With r²SCAN, we obtain for CaPd6Bi6 (Immm) a total DOS at the Fermi energy calculated with SOC of 0.47 per eV per atom. With r²SCAN, we obtain for Pd3NiCa2As4 (P-4m2) an ε″ (interband, 3 eV) of 7.2 and an ε″ (interband, 5 eV) of 7.3. Calculations on Cu3PtBa2Sb4 (P-4m2) with r²SCAN yield a CIE 1976 lightness of 70, an a* value of -1, a CIELAB b* of -7 and a C*_ab of 7. Calculations on Ba2LaGaS5 (Cmc21) with HSE yield a calculated minimum direct band gap of 2.44 eV and a calculated band gap including spin-orbit coupling of 2.42 eV. Calculations on BaGd2Mn2O7 (P42/mnm) with r²SCAN yield an antiferromagnetic transition temperature of 353 K, a T_MFA of 752 K, a Θ_CW of 155 K, a spin wave (SW) bandwidth W_SW of 203 meV, a spin-wave velocity v_sw (maximum) of 3.1 km s⁻¹ and a slowest spin-wave velocity v_sw of 1.4 km s⁻¹. With r²SCAN, we obtain for Zn2Pd8Mn (Immm) a Mn 3d partial density of states at the Fermi level per eV per Mn atom of 0.14, a Pd 4d partial density of states at the Fermi level per eV per Pd atom of 0.54 and a Zn 3d partial density of states at the Fermi level per eV per Zn atom of 0.007. With HSE, we obtain for Cr2MnLiF8 (Cmm2) a calculated minimum direct band gap of 2.88 eV. With r²SCAN+rVV10, we obtain for ReCO4N3H6 (P-1) a hole effective mass at 22° from [110] of 3.8 mₑ, a m* of holes at 18° from the normal to (100) of 5.8 mₑ and a hole mass 9° off the c-axis of 11 mₑ. Calculations on Ga3Pt4Sr2P (P-4m2) with r²SCAN yield an absorption cross section per unit volume of a small sphere in water from 400 to 700 nm of 24 μm²/μm³ and an absorption cross section per unit volume of a small sphere in water from 700 to 1350 nm of 4.6 μm²/μm³. With r²SCAN, we obtain for RhCaAs2 (P4/nmm) a plasma energy ħω_p of 5.16 eV, a r.m.s. Fermi speed of 6.59 ×10⁵ m/s, a resistivity–mean free path product (ρλ) of 15.2 ×10⁻¹⁶ Ω m², a ħω_p,min of 1.35 eV, a maximum Drude plasma frequency of 6.24 eV and a ρ × λ (best axis) of 10.6 ×10⁻¹⁶ Ω m². Calculations on CoK2RbO4 (I-42m) with HSE yield a calculated band gap E_g of 2.4 eV. With r²SCAN + SOC, we obtain for BiLaCs2Se4 (P2/m) a valence-band spin-splitting energy of 0.00 meV, a valence-band spin-splitting coefficient α of 0.00 eV Å, a spin splitting of the conduction band of 0.00 meV and a conduction-band spin-splitting constant α of 0.00 eV Å. Calculations on GaSc3 (Immm) with r²SCAN yield a Sc–Ga nearest-neighbor distance of 2.84 Å. Calculations on SrBa2Li4As4 (Immm) with r²SCAN shifted to the HSE06 gap yield a calculated absorption onset energy minus bandgap of 1.12 eV, an optical absorption edge at 10 μm⁻¹ (direct transitions only) of 2.58 eV, an α_dir(589 nm) of 8.1 per μm and a theoretical maximum power conversion efficiency of a 0.5 μm thick solar cell from direct absorption of 9.6 %. With r²SCAN+rVV10, we obtain for the 121Sb Mössbauer spectrum of LaSbOTe2 (P4/nmm) a Sb Mössbauer isomer shift with respect to InSb of -4.91 mm/s, a Sb quadrupole coupling constant of 2.45 mm/s, a principal component of the electric field gradient at the antimony site of -5.60 ×10²¹ V/m² and a η_Q(Sb) of 0.00. Calculations on PaLi2Na2S4 (C2/m) with r²SCAN yield an absolute local spin moment on Pa including SOC of 0.84 μ_B. Calculations on C10H14O3 (P2_1) with r²SCAN+rVV10 shifted to the HSE06 gap yield a zero-frequency electronic refractive index of 1.66, an electronic part of the relative permittivity (ε_el) of 2.77, an index of refraction n for 589 nm light of 1.69, a long-wavelength Δn of 0.210, a refractive-index anisotropy at 589 nm of 0.244 and an Abbe value of 34. Calculations on NaZnCrO4 (I-4) with HSE yield a calculated minimum direct band gap of 2.59 eV. With r²SCAN, we obtain for AuMoZr6 (I4/mmm) a Bader partial charge averaged over Zr sites of 0.50 e, a Bader partial charge averaged over Mo sites of -1.17 e and a Bader partial charge averaged over Au sites of -1.81 e. With r²SCAN+rVV10 shifted to the HSE06 gap, we obtain for Mg2Ba2As3 (C2/m) a zero-frequency electronic refractive index of 2.94, an electronic part of the relative permittivity (ε_el) of 8.63, an index of refraction n for 589 nm light of 3.31, a long-wavelength Δn of 0.146, a refractive-index anisotropy at 589 nm of 0.312 and an optical absorption edge at 1 μm⁻¹ (direct transitions only) of 1.06 eV. Calculations on ordered Mo3Ge0.5Si0.5 (Pm-3) with r²SCAN yield a single-crystal elastic constant C11 of 481 GPa, a single-crystal elastic constant C12 of 148 GPa and a single-crystal elastic constant C44 of 117 GPa. Calculations on PuLiCsCl6 (P-31c) with r²SCAN+rVV10 shifted to the HSE06 gap yield an optical absorption edge at 1 μm⁻¹ (direct transitions only) of 2.98 eV, a calculated absorption onset energy minus bandgap of 0.09 eV, an optical absorption edge at 10 μm⁻¹ (direct transitions only) of 4.12 eV, an α_dir(589 nm) of 0.00 per μm and a theoretical maximum power conversion efficiency of a 0.5 μm thick solar cell from direct absorption of 2.7 %. With r²SCAN, we obtain for Pd3RhB2 (C2/m) a free-carrier plasma energy without interband screening of 4.39 eV, a smallest eigenvalue of the unscreened plasma frequency tensor of 3.79 eV, a Q_LSP (−ε′/ε″) at 633 nm of 0.04, a solar-weighted absorptance of an optically thick sample of 43 %, a luminous transmittance of a 10 nm thick film of 28 % and a spectral width of the hyperbolic regime of 0.00 eV. Calculations on EuB2H6 (C2/m) with r²SCAN yield an energy above hull (E_hull) of 14 meV atom⁻¹, a cohesive energy (E_coh) of 3.60 eV/atom and a mass per unit volume of 3.89 g/cm³.